| compound | space group | system | method | remark | result |
|---|---|---|---|---|---|
| MgZn5S5Se | P3m1 | neutral S vacancy (site 1 of 5), 36-atom cell | DFT (PBEsol) | - | calculated largest eigenvalue gap in the neighborhood of the Fermi level 1.781 eV; calculated HOMO-LUMO energy gap ΔE_HL 1.781 eV |
| AgP₂VS₆ | P2/c | - | PBEsol+DMFT | not the ground state | largest long-lived d-shell local moment in the paramagnetic state 2.010 μ_B; instantaneous d-shell moment (maximum over sites) 2.469 μ_B |
| K₂ThF₆ | P-62m | O replacing F (O_F) (10-fold site), 5.56% O doping | B1WC | - | calculated HOMO-LUMO energy gap ΔE_HL 3.362 eV; cell spin magnetic moment 1 μ_B; maximum local spin moment 0.734 μ_B |
| L21 CrCo₂Ge | - | neutral Ge vacancy (V_Ge), 32-atom supercell | DFT (r2SCAN) | - | average nearest-neighbor outward relaxation at the defect site -0.041 Å; maximum atomic displacement in the host lattice 0.041 Å |
| TiCr3CuTe8 | R3m | - | hybrid DFT (HSE06) | - | formation energy per atom -0.50 eV atom⁻¹ |
| In₄Se₃S | Pmm2 | - | r²SCAN+D3(BJ) | - | a-axis length 3.986 Å; lattice parameter b 16.76 Å; c-axis lattice parameter 6.899 Å |
| RhGe (rhodium germanide) | Pnma | (0 0 1)-oriented surface, 9.7 Å slab | DFT (PBEsol) | - | work function φ 4.62 eV |
| Ta₄NbMo | Amm2 | - | DFT (r2SCAN) | - | average distance d_avg from Ta to the 8 nearest atoms 2.849 Å |
| In5As2Sb3 | Cm | Se substituting for Sb (site 2 of 3), 1 in 9 | optB88-vdW | doubtful: it includes the strain energy of another functional's geometry | energy of substitution -0.72 eV |
| Pb₂SnS₂Se | Pm | Br replacing S (Br_S) (site 4 of 4), 1-in-8 replacement | DFT (r2SCAN) | - | a-axis length 6.069 Å; lattice parameter b 6.042 Å; c-axis lattice parameter 9.590 Å; mean dopant-site bond length (CN = 6) 3.212 Å; volumetric strain based on volume per atom 1.290 % |
| TiAu2 | I4/mmm | (101) surface, 6.3 Å film | PBEsol+DMFT | - | largest long-lived d-shell local moment in the paramagnetic state 0.678 μ_B; instantaneous d-shell moment (maximum over sites) 1.740 μ_B; quasiparticle mass enhancement 1.555 |
| RhMoO₅ | Pmma | - | AM05 | - | net magnetization 0.05 Bohr magnetons per atom |